DFT results

1. W3Rh in Immm: DFT (r2SCAN) formation energy per atom 0.16 eV per atom
2. B19 MoRh: DFT (PBEsol) D(E) averaged from about 0.2 eV below to about 0.2 eV above EF 0.763 states/eV per atom, average Fermi velocity 5.110 10⁵ m/s, Hill-averaged shear modulus GH 151.5 GPa, Young's modulus E in the Hill approximation 388.4 GPa, Poisson's ratio (Hill) 0.282, longitudinal sound velocity vl (polycrystalline) 6.561 km/s
3. ScAlN2 in P4/nmm, at p = 1.5 GPa: hybrid DFT (HSE06) cell volume per atom 9.9 Å3/atom
4. La2OS2 in P4/nmm: r²SCAN+D3(BJ) cell volume per atom 24.0 Å3/atom
5. AlB2N3 in P63mc, biaxially strained by -1% in the (0001) plane: DFT (r2SCAN) lattice parameter a 2.721 Å, lattice constant c 13.62 Å, calculated density 3.446 g/cm3, mean nearest-neighbour distance 1.594 Å, minimum first-shell distance around B 1.522 Å, maximum distance from B to its first-shell neighbors 1.661 Å
6. TiCrSi3C5 in P3m1: DFT (r2SCAN) net spin moment 0.20 μB/atom
7. ZrRuRhGa in F-43m: MS0 formation energy per atom -0.87 eV per atom
8. W6AlGa2C3 in Cm: DFT (PBEsol) incompressibility 212 GPa
9. Ni4SnSiO8 in F-43m, at 4 GPa: hybrid DFT (HSE06) (remark: without LO-TO splitting) ω_max(Γ) 810 1/cm
10. Ta2Nb4C3 in P3m1: r²SCAN+SOC formation energy per atom -0.66 eV per atom
11. Ba4As2ClBr in P2/m: DFT (PBEsol) (remark: doubtful) static k value 16.9
12. Cu2GeSTe2 in Imm2, ε_[001] = -1.5%, uniaxial: PET-OMat-S (machine-learned potential) E_strained − E_unstrained 0.583 meV/atom, uniaxial stress (+ tensile, − compressive) -0.483 GPa
13. KHg2AlS4 in I222: EV93 calculated band gap 2.03 eV
14. Nb3WO8 in Pm-3m: SevenNet-l3i5 (machine-learned potential) (remark: without LO-TO splitting) ω_max(Γ) 560 1/cm
15. Ta2Li in P21/m, at p = 15 GPa: DFT (PBEsol) D(E) averaged from about 0.2 eV below to about 0.2 eV above EF 0.815 states/eV per atom
16. kesterite-type Cu2ZnGeTe4, ε_[100] = -2%, uniaxial: HISS+SOC calculated min. direct gap 0.959 eV, E_strained − E_unstrained 1.640 meV/atom, uniaxial stress (+ tensile, − compressive) -0.950 GPa